First-principles data

Q: What does WC give for cubic InAgLi2 [F-43m]?
A: The E_form is -0.32 eV atom⁻¹.

Task: estimate the GGA-PBEsol result for rhombohedral Rh3Co3Ti2 [R-3m].
Answer: E_form -0.42 eV atom⁻¹

Task: estimate the PET-MAD-S 1.6 (machine-learned potential) result for BeHg2Te2Se [Cm].
Answer: E_form -0.25 eV atom⁻¹

Task: estimate the GGA-PBEsol result for monoclinic BiInSe2 [C2/c].
Answer: E_form -0.31 eV atom⁻¹

Q: What does SevenNet-0 (machine-learned potential) give for orthorhombic Ni7PtMnFe3 [Pmmm]?
A: The E_form is -0.03 eV atom⁻¹.

Q: What does PET-OMAD-S (machine-learned potential) give for monoclinic Sn2Si2SbPAs2 [C2]?
A: The E_form is 0.11 eV atom⁻¹.

Task: estimate the r²SCAN result for tetragonal NiSc2Mg [P4/mmm].
Answer: E_form -0.28 eV atom⁻¹

Q: What does BEEF-vdW give for Cs2TaBr6 [Fm-3m]?
A: The E_form is -1.54 eV atom⁻¹.

Task: estimate the PET-OMat-S (machine-learned potential) result for tetragonal AgCo2Hf2 [P4/mbm].
Answer: E_form -0.28 eV atom⁻¹

Q: What does r²SCAN give for orthorhombic Al2K2O2TeS [Pmm2]?
A: The E_form is -1.64 eV atom⁻¹.

Task: estimate the LDA result for monoclinic MoZrTi2Se8 [P2/m] (remark: doubtful: it includes the strain energy of another functional's geometry).
Answer: E_form -0.99 eV atom⁻¹

Q: What does SevenNet-l3i5 (machine-learned potential) give for orthorhombic Sn3SrBa2O9 [Cmmm]?
A: The E_form is -2.18 eV atom⁻¹.